r²SCAN gives Au2 Ca1 Sb1 in Pmmm, #47 an energy of formation of -0.60 eV/atom.

r²SCAN predicts that Eu2 H4 Li1 in I4/mmm, #139 has an energy of formation of -0.56 eV/atom.

r²SCAN predicts that Ba1 Be2 Ge2 O7 in Pmn2_1, #31 has an energy of formation of -2.53 eV/atom.

r²SCAN gives Cs3 Cu1 F7 in P4/mbm, #127 an energy of formation of -2.35 eV/atom.

r²SCAN gives Co3 Ni4 in I4/mmm, #139 an energy of formation of 0.00 eV/atom.

r2SCAN+rVV10 gives Ba2 Ga1 Sb2 in Ibam, #72 an energy of formation of -0.99 eV/atom.

r2SCAN+U+rVV10 gives MoF4 in Fmmm an energy of formation of -2.65 eV/atom.

r²SCAN predicts that Al1 Au3 Sn1 in C2/m, #12 has an energy of formation of -0.17 eV/atom.

r²SCAN gives C5 Ta5 Zr1 in C2/m, #12 an energy of formation of -0.74 eV/atom.

r²SCAN predicts that Mn2FeSi in Pmmm has an energy of formation of -0.22 eV/atom.

r²SCAN gives RuPdGa2 in P4/mmm an energy of formation of -0.51 eV/atom.

r²SCAN gives La2 Rh4 Sc1 Si3 in P-4m2, #115 an energy of formation of -1.08 eV/atom.